First-principles data

crystal & system & method & remark & Cl 2p3/2 BE (vs. E_vac of the adsorbate-free surface, one-point calibration to experiment) [eV] \\
\hline
Si(100)-(2×1):Cl with Cl–Si–Si–Cl dimers & surface Cl atom (with no bond; accepting an H bond from N; 1.0 Å below the adsorbate-free surface's top heavy atom) beside reacted tBuNH2 (bonded to the surface, from which Cl came loose), coverage 0.85 per nm² & HSE06 ΔSCF on r²SCAN+rVV10 geometries & other products may be lower & 202.94 \\